Calculated properties

Task: estimate the r2SCAN result for the Σ5 (430)/(100)[001] asymmetric tilt grain boundary in fcc Au.
Answer: nearest-neighbor Au-Au distance (shortest) 2.69 angstrom